Simulation summary

compound; symmetry; case; functional; result
BaCa2O3; P3; -; r²SCAN; "mass density 4.42 g/cm^3; ΔE vs. competing phases 69 meV/atom; cohesive energy per atom 5.45 eV per atom"
KNaTiF6; F-43m; -; r²SCAN; enthalpy of formation -3.49 eV per atom
Zn3BN3; I-43m; -; r²SCAN; calculated E_gap 0.00 eV
Li6O2(O2); P2/m; -; r²SCAN; enthalpy of formation -1.75 eV per atom
BaAlSn3; P3; -; r²SCAN; total magnetic moment per atom 0.00 Bohr magnetons per atom
V4MnIr; P3m1; -; the learned potential PET-OMATPES, at its own relaxed structure and not DFT's; "MLIP-relaxed volume 12.75 Å3/atom; formation energy ΔEf with structures relaxed and evaluated by a machine-learned interatomic potential -0.368 eV per atom; MLIP energy above competing phases (MLIP-relaxed structures) 80 meV/atom"
CuNiO3; R-3; double counting: following, bands: r2scan, kelvin: 600; r²SCAN+DMFT at 600 K with no U on the anions; magnetic-ion contribution to the states at the poorer edge of the DMFT gap (0 if there is no gap or a wide band sets it) 0.00 %
Cu(C10H10N4)(NO3)2; P-1; -; HSE; calculated smallest valence-to-conduction band separation at the same k-point 3.69 eV
MgMnN2; I-42d; (112) surface; r²SCAN; γ_surf 1.31 J/m²
SrFe2O5; Pm; -; r²SCAN+U; mean atomic volume 12.2 Å3/atom
HfTa2Sn3; Fmmm; -; r²SCAN; mean atomic volume 21.2 Å3/atom
silver tellurite; P2_1/c; (100) surface; r²SCAN; VBM depth below vacuum 5.17 eV